Calculated properties

crystal; space group; system; functional; remark; result
hexagonal La2O3; P-3m1; La-site Zn (Zn(La)), charge +2, spin 3/2, about C3v symmetry, nucleus: La with 7 O at 2.35 to 2.80 Å, 2.77 Å from the atom with the most spin, mean of 6 alike; DD-PBE0 on HSE06 geometries; "a lower, rearranged state exists; the ground state is unsure; the isotropic part lacks core polarization"; "isotropic hyperfine constant a_iso of ¹³⁹La -4.74 MHz; anisotropic HF constant b of ¹³⁹La (defined by A∥ = a + 2b) -0.44 MHz"
Ti; P6_3/mmc; free-standing 1.03 nm diameter [2-1-10] nanowire, 14 atoms per repeat, 300 K, current along the wire; PBEsol on rescaled r²SCAN geometries; "not checked against measurements; a lower magnetic state may have been missed"; "G_ball (ΔEF = -0.2 eV) 9.49 G₀; G_ball (ΔEF = -0.1 eV) 9.20 G₀; G_ball (ΔEF = +0.1 eV) 8.94 G₀; G_ball (ΔEF = +0.2 eV) 10.3 G₀"
hydroxylated monoclinic HfO2(-111) surface (2.3 terminal OH/nm², 2.3 bridging OH/nm²); -; "surface O atom (bonded to Mo of the adsorbate; accepting an H bond from O; 0.9 Å above the adsorbate-free surface's top heavy atom) beside the adsorbed product of the step O-MoCl4* + H2O → O-MoCl3(OH)* + HCl (earlier: MoCl5 binds at O-H and loses Cl as HCl), coverage 0.76 per nm²"; HSE06 ΔSCF on r²SCAN+rVV10 geometries; "its lab check passed, but had no case like this; the product may have lower forms"; "BE(O 1s) relative to E_vac of the surface prior to adsorption (single-line experimental calibration) 536.54 eV; binding energy offset of the oxygen 1s photoemission peak from the substrate's own peak 1.35 eV"
zirconium-doped wurtzite Al0.75Sc0.25N (6.25% of the cation sites) with 2.08% compensating cation vacancies; -; (0001) film at -1% biaxial strain, one quasi-random Al32Sc12Zr3N48 cell, lowest unconstrained path found for polarization reversal in 48 formula units; DFT (r2SCAN); not checked against measurements; transition-state energy for polarization switching, relative to the initial polar state 62.7 meV per formula unit
zincblende ZnTe; -; H interstitial defect (H(i)), net spin 0 μB at charge +1 and 1 μB at charge 0; HISS; "one charge is never the lowest (negative U); from an extrapolated curve; such barriers missed their lab check, and real ones can be far lower"; classical activation energy for electron capture at charge +1, from the CC diagram 0.00 eV
amorphous phase of In-Ga-Zn-O with 3:1:1 cation stoichiometry; -; "H atom (of a hydroxyl; nearest O at 0.984 and 1.93 Å; its O has Ga at 1.92 Å (which has 6 O), Zn at 2.03 Å (5 O), In at 2.59 Å (6 O)) at interstitial H (charge +1; as a hydroxyl; nearest metals Ga at 2.4 Å, Zn at 2.4 Å, Zn at 2.7 Å, In at 3.0 Å and In at 3.2 Å)"; DFT (r2SCAN); "such values missed their lab check, which had only other elements; a learned potential made the glass"; "nuclear quadrupole coupling constant C_Q of ²H 0.240 MHz; quadrupolar asymmetry parameter ηQ 0.07"
3C-SiC; -; N interstitial defect (N(i)), net spin 0 μB at charge +1 and 1 μB at charge 0; hybrid DFT (HSE06); the spin is unsure; "ε(0/1+) − Ev 1.11 eV; Ec − ε(0/1+) 1.11 eV"
a-InGaZnO4 (cooling rate 270 K/ps); -; "In atom (neighbours O at 2.07, 2.13, 2.15, 2.17 and 2.17 Å; nearest metal Ga at 3.08 Å; 3.81 Å from the defect) at interstitial H (charge +1; as a hydroxyl; nearest metals Zn at 2.6 Å, In at 2.6 Å, In at 2.7 Å, Zn at 2.9 Å and Ga at 3.2 Å)"; DFT (r2SCAN); "such values missed their lab check, which had only other elements; a learned potential made the glass; includes a lasting rearrangement of the glass"; "¹¹⁵In quadrupole coupling C_Q (eQV_zz/h) 171 MHz; quadrupolar asymmetry parameter ηQ 0.25"
bare NiSi(010), in the setting Pnma, whose b is the shortest axis; -; "C atom (bonded to 2 H, N and C; C-N 1.49 Å, C-C 1.52 Å; one of 2 alike) of intact adsorbed SiH2(NEt2)2, coverage 0.44 per nm²"; RPBE ΔSCF on r²SCAN+rVV10 geometries; "its lab check passed, but had no case like this; the thin slab distorts; the surface is metastable, as it has a lower form"; C 1s core-level binding energy (CLBE, Fermi-level reference, aligned to one measured peak) 285.82 eV
antipolar orthorhombic (Pbca) Hf0.25Zr0.75O2 with Mg on 3.12% of the cation sites and compensating vacancies on 1.56% of the O sites; -; stress-free, one quasi-random Zr24Hf7MgO63 cell; r²SCAN+rVV10; -; "effective coordination number of Mg 5.9; d_mean(Mg), bond length 2.131 Å; effective coordination number of Zr 6.7; d_mean(Zr), bond length 2.144 Å; effective coordination number of Hf 6.9; d_mean(Hf), bond length 2.136 Å"
diffusion of the interstitial Cu along the Σ17 (410)[001] symmetric tilt grain boundary in rock-salt TiN; -; -; RPBE; "not checked against measurements; not relaxed in its magnetic state"; E_seg relative to the same defect in bulk TiN (negative = bound) -6.68 eV
polar orthorhombic HfO2 (space group Pca2_1) with 6.25% of the cations replaced by La and 3.12% of the anions replaced by H; -; stress-free, one quasi-random Hf30La2O62H2 cell, uniform polarization reversal with the polar and spacer layers swapping roles; HSE06 on r²SCAN+rVV10 geometries; -; computed bandgap (at the transition state) 6.1 eV
F-terminated Ge(110) (one F per surface Ge atom); -; etch step (*Ge)(*GeF)2GeF + HCl(g) → (*Ge)(*GeF)GeClF + *GeHF (HCl breaking the Ge-Ge chain bond), 1.36 nm² cell; r²SCAN+rVV10; -; "zero-point contribution to the activation barrier measured from the adsorbed reactant -0.10 eV; zero-point energy correction to the TS energy with respect to the isolated reactants -0.05 eV; ΔE_ZPE of adsorption into the pre-reaction state 0.05 eV; zero-point energy difference, product minus isolated reactants 0.06 eV"
sp²-bonded amorphous BN with a single Ni interstitial; -; mean over cells' lowest sites; r²SCAN+rVV10 on r²SCAN geometries; "not checked against measurements; the glass is a bond-switching model; inside a band"; ε(1+/2+) − Ev -0.03 eV
Ge4Se3S; P-1; vanadium (V, which isn't a vacancy) on Ge's site, an ordered alloy, on the 2i site with 1 S + 2 Se neighbours at a mean 2.53 Å, with the pure elements as reservoirs; rev-vdW-DF2 with HSE06 band edges; not checked against measurements; "defect formation energy at mid-gap 0.26 eV; lowest-formation-energy charge state at midgap 0.00 e"
non-crystalline GaF3; -; ligand transfer F* + Si(CH3)4 → CH3* + SiF(CH3)3, which hands CH3 to a top Ga atom (originally bonded to 5 F), 1.39 nm² cell; RPBE//r²SCAN+rVV10; "not checked against measurements; one site of one small amorphous model; the product has a lower form"; "ΔE_rxn (separated reactants → separated products) 0.31 eV; desorption energy of the product molecule -0.04 eV"
aqueous In-N scission with HF2⁻ as the etching species (In(NH2)2(NH3)-NHIn(NH2)2(NH3) cluster for InN); -; 3 further explicit waters, etchant at 1 mol/L, a path on which the metal first binds the new group; r²SCAN-D4/SMD//B3LYP-D4; "this method missed its lab check; the change with temperature is unreliable; the metal has fewer neighbors than in many solids, so may react far more easily than its film; the metal may hold too few waters; ωB97M-V's barriers on metals are below measured ones; forms with a further bridge, which can be much lower, were left out"; log10 of the Eyring rate constant per bond (s⁻¹) at 80 °C and 1 M etchant 5.1
wurtzite ZnO; P6_3mc; Cu–vacancy complex (Cu(Zn)–V(Zn)), net spin 2 μB at charge -1 and 1 μB at charge -2, in a metastable form at charge -1; HISS; such values missed their lab check; "vertical luminescence energy for conduction-band electron capture, initial defect charge -1 0.92 eV; E_opt (vertical), electron photoionization to the conduction band from charge -2 2.78 eV; vertical transition energy for radiative hole capture, initial charge state -2 0.68 eV; vertical excitation energy from the VBM to the defect level, initial charge state -1 2.54 eV"
wurtzite GaN; -; Ga-site Cu (Cu(Ga)), neutral, 2 unpaired electrons, 1e20 defects/cm³; r²SCAN + T-matrix and Boltzmann transport; "this method missed its lab check; leaves out scattering by the defect's spin or reorientation; rough, as its electronic state depends on the k-points"; "defect contribution to the mean phonon scattering rate at 1 THz 0.28 ns⁻¹; defect contribution to the mean phonon scattering rate at 1.5 THz 1.5 ns⁻¹; defect contribution to the mean phonon scattering rate at 2 THz 5.1 ns⁻¹; defect contribution to the mean phonon scattering rate at 3 THz 31 ns⁻¹; defect contribution to the mean phonon scattering rate at 4 THz 57 ns⁻¹; defect contribution to the mean phonon scattering rate at 6 THz 33 ns⁻¹"
reaction AlH(CH3)2* → AlH(CH3)* + CH3* on Al-terminated RuAl(100) precovered with 2.5 Me-amd per nm²; -; 1.61 nm² cell, Me-amd: N,N'-dimethylacetamidinate; RPBE//rev-vdW-DF2; the clean surface's cell may differ in width; transition-state energy relative to that on the clean surface, both referenced to the gas phase 1.32 eV
Ir(111)-(2×2)-O (θ = 1/4, fcc sites); -; "N atom (in C4H11NSi; bonded to 2 C and Si, and to Ir of the surface) of reacted SiH3(NEt2) (split into C4H11NSi (on Ir and O), OH (with O from the slab, with no bond to the surface) and H (on Ir)), coverage 0.98 per nm²"; r²SCAN ΔSCF on r²SCAN+rVV10 geometries; "its lab check passed, but had no case like this; other products may be lower"; N 1s core-level binding energy (CLBE, Fermi-level reference, aligned to one measured peak) 398.38 eV
amorphous oxide of In and Ga in the atomic ratio 1:2; -; "O atom (bonded to 1 In and 2 Ga; to 2 In and 2 Ga without the defect; 3.26 Å from the defect) at interstitial H (charge -1; as a hydroxyl; nearest metals Ga at 2.5 Å, In at 2.6 Å, Ga at 2.8 Å, In at 2.9 Å and Ga at 2.9 Å)"; HSE06 on r²SCAN geometries; "such values missed their lab check; a learned potential made the glass; metals trap two of the electrons, and in HSE06 such forms are almost never as stable as charge +1; includes a lasting rearrangement of the glass"; ¹⁷O quadrupolar coupling constant C_Q 4.23 MHz
1T-HfS2; P-3m1; Hf-site Cd (Cd(Hf)); r²SCAN+rVV10; -; "no. of unpaired e⁻ (charge 0) 0.0; no. of unpaired e⁻ (charge -1) 1; no. of unpaired e⁻ (charge -2) 0.0"
amorphous oxide of In and Ga in the atomic ratio 1:1; -; "O atom (bonded to 2 In and 1 Ga; 2.57 Å from the defect) at two interstitial H from a split H2 (charge 0; as one H on metal and a hydroxyl; the metals nearest to either H are In at 1.8 Å, Ga at 2.3 Å, In at 2.7 Å, In at 2.7 Å and In at 2.8 Å)"; HSE06 on r²SCAN geometries; "such values missed their lab check; a learned potential made the glass"; ¹⁷O quadrupolar coupling constant C_Q 5.67 MHz